DFT results

At the r2SCAN+rVV10 level, a surface Hf atom (bonded to 6 O, and to O of the adsorbate; 3.2 Å below the adsorbate-free surface's top heavy atom) beside intact adsorbed AlMe2(OiPr) on amorphous HfO₂ surface with OH at an areal density of 6.7 nm⁻² (0.84 nm⁻² coverage) (remark: one small patch, and a learned potential made the glass) shows a minimum Hf–O bond length of 2.04 angstrom, a Hf-O bond length (max) of 2.24 angstrom and a substrate–adsorbate bond distance d(Hf–O) of 2.23 angstrom.